When Y_{i}⁰ in YTaO4 (P21) (pure-element reservoirs, 24-atom supercell) is calculated with PET-OMat-S (machine-learned potential), the formation energy E_f is 3.7 eV.

When Vac_{Ti}⁰ in cubic Laves phase TiCo2 (cobalt-rich, 24 atoms/cell) is calculated with SevenNet-l3i5 (machine-learned potential), the formation energy E_f is 1.5 eV.

We ran rev-vdW-DF2 on Vac_{Se}⁰ in SiSe2 (Ibam) (silicon-rich, 48 atoms/cell) (remark: doubtful: it includes the strain energy of another functional's geometry) and found that its formation energy E_f is 1.4 eV.

When O_{i}⁰ in InGaO3 (R3c) (pure-element reservoirs, 40-atom supercell) is calculated with r2SCAN meta-GGA, the formation energy E_f is 2.2 eV.